Simulation summary

r²SCAN with independent particles and HSE06's gap, where absorption reaches 1 per μm predicts that Ba<sub>3</sub>Si<sub>2</sub>As<sub>4</sub> (C2/c) (remark: by direct transitions alone, 0.29 eV above the indirect gap) has a photon energy at which the absorption coefficient reaches 1 μm⁻¹ of 1.62 eV.
r²SCAN with the gap of HSE06, with independent particles predicts that monoclinic AlNbO<sub>4</sub> has a largest principal refractive index at 450 nm of 2.10.
r2SCAN gives Pt<sub>5</sub>Ag<sub>7</sub> (Pm) a second-highest principal plasma energy divided by the highest of 0.76, a solar absorption efficiency of a flat surface of 32 %, a daylight transmittance at a film thickness of 10 nm of 28 %, a quasi-static Q<sub>LSPR</sub> (−ε<sub>1</sub>/ε<sub>2</sub>) at 633 nm of 0.64, a power reflection coefficient at 633 nm of 66 % and a reflectance difference between polarizations at 633 nm of 5 points.
phonons at Γ and the response to a field (r²SCAN+rVV10) gives KGaSb4 (Pnma) (temperature: 600, carriers: electrons, doping: 19) a static dielectric constant ε<sub>s</sub> (AMSET input) of 13.7 and an effective PO phonon energy ħω_PO of 16 meV.